First-principles data

a free-standing (-111) film of 6 cation layers cut from monoclinic (P21/c) HfO2, bare, doped with 1 Mg for Hf and 1 O vacancy per 44 Å² cell, dopants in the second cation layer by r2SCAN+rVV10 (remark: not checked against measurements) => average effective coordination number of Mg 5.8, average bond length around magnesium 2.086 angstrom, average net Bader charge per Mg atom 1.70 e, d$_{min}$(Mg–V_O) 2.22 angstrom, mean per-bond change in bond vector at large distances from the dopants 0.01 angstrom